Simulation summary

crystal; symmetry; functional; result
orthorhombic Na₇O₆P; Ibam; r2SCAN meta-GGA; "mean Bader basin volume (Na) 9.3 Å³; mean Bader basin volume (P) 2.9 Å³; mean Bader basin volume (O) 20.7 Å³"
tetragonal Fr₄O₅At; I4; r²SCAN+rVV10; "mean Bader basin volume (Fr) 37.8 Å³; mean Bader basin volume (O) 17.2 Å³; mean Bader basin volume (At) 17.3 Å³"
Sr2Ca3Si4; P21/c; r2SCAN meta-GGA; "mean Bader basin volume (Sr) 21.6 Å³; mean Bader basin volume (Ca) 15.4 Å³; mean Bader basin volume (Si) 39.2 Å³"
monoclinic C₂H₃MnN₉O; P2₁/c; r²SCAN+rVV10; "mean Bader basin volume (Mn) 10.9 Å³; mean Bader basin volume (C) 5.0 Å³; mean Bader basin volume (O) 18.0 Å³; mean Bader basin volume (N) 12.3 Å³; mean Bader basin volume (H) 1.9 Å³"
monoclinic NpBa₃O₆; C2/m; r²SCAN+U; "mean Bader basin volume (Ba) 24.8 Å³; mean Bader basin volume (Np) 13.9 Å³; mean Bader basin volume (O) 15.9 Å³"
tetragonal Rh₂ZrY; P4/mmm; r2SCAN meta-GGA; "mean Bader basin volume (Y) 13.7 Å³; mean Bader basin volume (Zr) 14.4 Å³; mean Bader basin volume (Rh) 23.4 Å³"
orthorhombic Zn₃Fr₂S₄; Ibam; r²SCAN+rVV10; "mean Bader basin volume (Fr) 37.5 Å³; mean Bader basin volume (Zn) 13.3 Å³; mean Bader basin volume (S) 29.6 Å³"
c-HfO₂; -; r2SCAN meta-GGA; "mean Bader basin volume (Hf) 9.6 Å³; mean Bader basin volume (O) 11.4 Å³"
tetragonal Rh₂KP₂; I4/mmm; r2SCAN meta-GGA; "mean Bader basin volume (K) 20.4 Å³; mean Bader basin volume (Rh) 17.5 Å³; mean Bader basin volume (P) 22.4 Å³"
tetragonal GaSrF₅; I4/m; r2SCAN meta-GGA; "mean Bader basin volume (Sr) 17.3 Å³; mean Bader basin volume (Ga) 6.3 Å³; mean Bader basin volume (F) 14.3 Å³"
cubic Zn₂Pd₆La₃; Im-3m; r2SCAN meta-GGA; "mean Bader basin volume (La) 25.1 Å³; mean Bader basin volume (Pd) 19.4 Å³; mean Bader basin volume (Zn) 16.8 Å³"
monoclinic AuAg₂Br₆; P2₁/c; r²SCAN+rVV10; "mean Bader basin volume (Ag) 20.6 Å³; mean Bader basin volume (Au) 20.5 Å³; mean Bader basin volume (Br) 31.6 Å³"